DFT results

DFT (r2SCAN) run on O at the (114)[1-10] Σ9 STGB of bcc W, interstitial occupancy, solute areal density of 4.69×10¹⁴ cm⁻² (remark: the solute changed the boundary's structure) finished: shortest O-W distance = 2.08 Å, Bader charge of the O solute = -1.27 e, expansion normal to the boundary, relative to the clean one = 0.18 Å